First-principles data

The reaction Ru(EtCp)2 → C14H17Ru* + H* (by C-H scission, and then H2O leaves to the gas; Ru(EtCp)2 = bis(ethylcyclopentadienyl)ruthenium) at a full inhibitor layer of acetylacetone (enol) (bound by Hacac + OH* → C5H7O2* + H2O; 2.8 per nm²), less one molecule per cell, on Co native oxide surface model: wurtzite CoO(0001), 5.7 OH/nm², all bridging (10 Pa gas pressure, 1.40 nm² cell) was studied in transition-state theory on optB88-vdW//r2SCAN+rVV10 (remark: not checked against measurements; an unconfirmed saddle; this method nearly closes the oxide's gap; with estimated vibrations), where its Arrhenius activation energy of the reaction from the adsorbed state (250 °C) equals 1.11 eV, its log10 of the rate constant of the reaction from the adsorbed state in s⁻¹ (250 °C) equals 2.1, its log10 of the reverse rate constant in s⁻¹ (250 °C) equals 12.1 and its log10 of the reaction probability per collision (250 °C) equals -8.8.
hcp Ca in P63/mmc was studied in RPBE (remark: not checked against measurements), where its electron-phonon coupling constant λ equals 0.131, its transport electron-phonon coupling constant λ_tr (along a) equals 0.107, its transport electron-phonon coupling constant λ_tr (along c) equals 0.119 and its logarithmic average phonon energy ω_log equals 10.1 meV.